Calculated properties

trigonal Al2BiRbO6 (P312) by r2SCAN+rVV10 => elastic shear modulus 32.6 GPa, elastic modulus 84.1 GPa